When Mg<sub>3</sub>Ca [P6<sub>3</sub>/mmc, #194] (with the lattice vectors of Mg<sub>3</sub>Y) is calculated with rev-vdW-DF2, the near-Fermi-level density of states (DOS, window half-width ≈ 0.2 eV) is 0.544 states/eV per atom.

When Sb<sub>3</sub>Se<sub>2</sub> [R-3m, #166] is calculated with MGGAC, the near-Fermi-level density of states (DOS, window half-width ≈ 0.2 eV) is 0.564 states/eV per atom.